- Hg5S2Te3 (space group I-4m2): Stillinger-Weber (force field) (remark: without LO-TO splitting) highest Γ-point phonon frequency 329 cm^-1
- C$_{2}$N$_{2}$Te (space group Cmce): r²SCAN+D3(BJ) median optical transition energy 7.303 eV
- PtCo2 (space group Fd-3m): BEEF-vdW mean atomic volume 12.8 A^3/atom
- Hf2Ni2Au (space group P4/mbm): SevenNet-l3i5 (machine-learned potential) (remark: without LO-TO splitting) highest Γ-point phonon frequency 265 cm^-1
- Cs$_{2}$AgAuS$_{2}$ (space group P$\bar{6}$m2): LDA+SOC lowest optical-branch frequency at the BZ center (negative for an imaginary mode) 41.72 cm^-1
- BaBi$_{2}$Sc$_{2}$S$_{7}$ (space group R32): r2SCAN meta-GGA heat of formation -1.29 eV atom⁻¹
- Lu$_{2}$TeS (space group R3m): DFT (PBEsol) mean atomic volume 22.1 A^3/atom
- Ag$_{2}$SnCl$_{6}$ (space group R$\bar{3}$), (0001)-plane biaxial strain: -3%, cell clamped out of plane: r²SCAN+D3(BJ) strain energy 11.18 meV per atom, mean in-plane normal stress in the tension-positive convention -2.452 GPa